First-principles data

With r²SCAN+DMFT on the frontier bands at 600 K, paramagnetic, we obtain for monoclinic SrGeRuO₅ in C2/c (bands: r2scan, kelvin: 600) a long-lived local moment along one axis from paramagnetic DMFT on the frontier bands of 1.9 Bohr magnetons.